DFT results

* 4H-SiC, complex of C-site O and Si-site Ga, 4H polytype, charge 0, spin 1/2, on the hexagonal site of Si and the quasi-cubic site of C, about C1 symmetry, nucleus: Si with 4 C at 1.84 to 1.89 Å, 3.15 Å from the atom with the most spin: DD-PBE0 on HSE06 geometries (remark: the isotropic part lacks core polarization) isotropic hyperfine constant a(²⁹Si) -78.6 MHz, ²⁹Si anisotropic hyperfine parameter b (with A∥ = a + 2b) -1.53 MHz